Computed values

Calculations on tetragonal RhRuLaP2 in I-4m2, No. 119 with SevenNet-l3i5 (machine-learned potential) yield a ΔE_f of -1.09 eV per atom.